Calculated properties

## the second transition state in the aqueous cleavage of the Si-O bond of SiF3-OSiH3 (a cluster model of SiO2) by water, 2 further explicit waters, in pure water, associative path; at this point: H transfer
ωB97M-V/SMD//B3LYP-D4 results
Wiberg bond order (WBO) of the silicon–oxygen bond to the leaving group: 0.68
central Si atomic charge (IAO): 2.04 e
leaving-oxygen IAO charge: -1.02 e

## the second intermediate in the aqueous cleavage of the Si-O bond of SiF3-OAl(OH)2(H2O) (a cluster model of a silicate of Al) by HF2⁻, 3 further explicit waters, etchant at 1 mol/L, associative path; at this point: adduct
ωB97M-V/SMD//B3LYP-D4 results
Wiberg bond order (WBO) of the silicon–oxygen bond to the leaving group: 0.60
central Si atomic charge (IAO): 2.07 e
leaving-oxygen IAO charge: -0.89 e

## second intermediate in the aqueous cleavage of the Si-O bond of Si(OSiH3)2(OH)-OH (a cluster model of SiO2) by HF with H3PO4, 3 further explicit waters, etchant at 1 mol/L, its parts already together, associative path; at this point: adduct
ωB97M-V/SMD//B3LYP-D4 results
Wiberg bond order (WBO) of the silicon–oxygen bond to the leaving group: 0.53
central Si atomic charge (IAO): 1.92 e
leaving-oxygen IAO charge: -0.71 e
Si-F Wiberg bond order (new bond): 0.51

## intermediate in the aqueous cleavage of the Si-O bond of Si(OH)3-OPO(OH)2 (a cluster model of phosphosilicate glass) by OH⁻ with N(CH3)4⁺, 3 further explicit waters, etchant at 1 mol/L, its parts already together, associative path; at this point: adduct
ωB97M-V/SMD//B3LYP-D4 results
Wiberg bond order (WBO) of the silicon–oxygen bond to the leaving group: 0.46
central Si atomic charge (IAO): 1.87 e
leaving-oxygen IAO charge: -0.98 e